With r2SCAN+rVV10, we obtain for CsBe2SbCl8 (R-3, no. 148) a mean electron mass of 4.60 electron masses.
Calculations on Cu2HfTe2Se (C2/m, no. 12) with r2SCAN yield a mean electron mass of 0.49 electron masses.
With r2SCAN, we obtain for Cs2ZnPb (Cmcm, no. 63) a mean electron mass of 0.20 electron masses.
Calculations on CsRbNaCl3 (P21/m, no. 11) with r2SCAN+rVV10 yield a mean electron mass of 0.44 electron masses.
Calculations on Cs3KAu2Bi2 (Pm) with r2SCAN+rVV10 yield a mean electron mass of 0.33 electron masses.
With r2SCAN, we obtain for Y4Cu6MnS10 (P-1, no. 2) a mean electron mass of 1.10 electron masses.
Calculations on RbH2SeI (Pmma, no. 51) with r2SCAN+rVV10 yield a mean electron mass of 0.41 electron masses.
Calculations on orthorhombic silver thiocyanate with r2SCAN yield a mean electron mass of 0.78 electron masses.
With r2SCAN+rVV10, we obtain for Zr(SO4)2·4H2O (Fddd, no. 70) a mean electron mass of 6.90 electron masses.
With r2SCAN+rVV10, we obtain for C22H30CdCl2N10O6S2 (P-1, no. 2) a mean electron mass of 7.00 electron masses.
Calculations on K3Mg2PaO6 (C2/m, no. 12) with r2SCAN yield a mean electron mass of 29.00 electron masses.
Calculations on Rb3NaU3S8 (R-3m, no. 166) with r2SCAN+rVV10 yield a mean electron mass of 4.30 electron masses.
Calculations on SrIn(BF4)F2 (P1, no. 1) with r2SCAN+rVV10 yield a mean electron mass of 1.10 electron masses.
Calculations on C12H11N3OS (P-1) with r2SCAN+rVV10 yield a mean electron mass of 2.30 electron masses.
With r2SCAN, we obtain for AsSO5 (P-1, no. 2) a mean electron mass of 0.71 electron masses.
Calculations on Rb3Pb2USe6 (C2/m, no. 12) with r2SCAN+rVV10 yield a mean electron mass of 13.00 electron masses.
Calculations on RbTlCu2Cl4 (I222) with r2SCAN+rVV10 yield a mean electron mass of 2.70 electron masses.
With r2SCAN, we obtain for RbAu(SO4)2 (P-1) a mean electron mass of 20.00 electron masses.
With r2SCAN, we obtain for Li2BeH4 (lithium tetrahydroberyllate) (I-42m, no. 121) a mean electron mass of 0.52 electron masses.
With r2SCAN+rVV10, we obtain for C4H4ILiO5 (P21/c, no. 14) a mean electron mass of 3.80 electron masses.
With r2SCAN+rVV10, we obtain for C16H12CdN2O8 (P2/c, no. 13) a mean electron mass of 6.80 electron masses.
With r2SCAN+rVV10, we obtain for RbCdP (P-6m2) a mean electron mass of 0.09 electron masses.
Calculations on LiAgPb2F6 (R-3) with r2SCAN yield a mean electron mass of 0.92 electron masses.
With r2SCAN, we obtain for Ag2GaBS4 (I-4) a mean electron mass of 0.23 electron masses.
Calculations on KGdMnSe3 (Cmcm) with r2SCAN+rVV10 yield a mean electron mass of 4.10 electron masses.
Calculations on C14H14B2N2O12Pt (P-1) with r2SCAN+rVV10 yield a mean electron mass of 7.80 electron masses.
Calculations on cubic perovskite TlMnCl3 (Pm-3m) with r2SCAN+U+rVV10 yield a mean electron mass of 0.44 electron masses.
With r2SCAN+U+rVV10, we obtain for AgCoCl4 (P2/c, no. 13) a mean electron mass of 2.80 electron masses.
With r2SCAN+U, we obtain for Cs3Ag2UBr9 (P-3m1, no. 164) a mean electron mass of 9.30 electron masses.
Calculations on half-Heusler HfRhSb (F-43m, no. 216) with r2SCAN yield a mean electron mass of 1.30 electron masses.
Calculations on PrSc(BO3)2 (R-3, no. 148) with r2SCAN yield a mean electron mass of 1.60 electron masses.
With r2SCAN+U, we obtain for Co2SiO4 (cobalt orthosilicate) (Pnma, no. 62) a mean electron mass of 11.00 electron masses.